DFT results

When a C atom (bonded to 2 H and 2 C) of intact adsorbed EtCOOH on bare Ir(111) (coverage 0.98 per nm²) is calculated with RPBE ΔSCF on r²SCAN+rVV10 geometries (remark: its lab check passed, but had no case like this; the hole is probably overscreened in this small cell; a charge-transfer final state, so the main line may lie higher), the BE(C 1s) relative to the Fermi edge with single-line experimental calibration is 285.70 eV.

We ran scalar-relativistic r²SCAN on a single gas-phase pair of neutral Al and P atoms (lowest-energy spin-unrestricted solution found) and found that its net number of unpaired electrons at 2 Å is 2.